DFT results

Crystal, Symmetry, Theory, Permittivity at 633 nm (ε1), Permittivity at 633 nm (ε2)
Y4GaTeS2, P2/m, r²SCAN, 0.28, 9.5
tetragonal Y3MgPt12, P4/mmm, r²SCAN, 13, 21